Formula  Space group  Theory  Calculated bandgap [eV]  experimental value
rhombohedral aluminium nitride  R3m  WC  3.73  AlN (2H, P63mc): band gap 6.2 eV (direct)
rhombohedral palladium monotelluride  R-3m  PBEsol+DMFT  0.00  PdTe (NiAs type, P63/mmc): band gap 0 eV (a metal, no gap)